Computed values

crystal; system; functional; remark; Ga-Cl bond length (min) [angstrom]; distance from Ga to its farthest bonded Cl neighbor [angstrom]; gallium–rhodium bond distance to the surface [angstrom]; height above the topmost non-hydrogen atom of the adsorbate-free surface [angstrom]
adsorbate-free Rh (111) facet; Ga atom (bonded to 3 Cl, and to Rh of the surface) of intact adsorbed GaCl3, coverage 1.01 × 10¹⁴ cm⁻²; r²SCAN+rVV10; at best metastable, as a reacted form is lower; 2.14; 2.38; 2.38; 2.3